Formula & System & Theory & Remark & Core-level Ti 2p3/2 binding-energy shift (relative to the substrate's own line) [eV] & Initial-state part of the Ti 2p3/2 shift (relative to the substrate's own line) [eV] & Final-state (screening) part of the Ti 2p3/2 shift (relative to the substrate's own line) [eV] \\
\hline
O-terminated TiN(111) (1 ML of O on the sites of the next N layer, with H on one third of the O atoms) & surface Ti atom (bonded to 3 O, and to N of the adsorbate; 0.6 Å above the adsorbate-free surface's top heavy atom) beside adsorbed atomic N, coverage 1.08 per nm² & r2SCAN ΔSCF on r2SCAN+rVV10 geometries & its lab check passed, but had no case like this; an idealized termination; a bond of the surface opens & 1.12 & 0.55 & 0.57 \\